Mg₂Pd₂Y in I4/mmm; PBEsol; lowest optical phonon at the zone centre (negative if imaginary): 94.03 cm⁻¹
Ti2CSb in P63/mmc; r2SCAN; lowest optical phonon at the zone centre (negative if imaginary): 80.37 cm⁻¹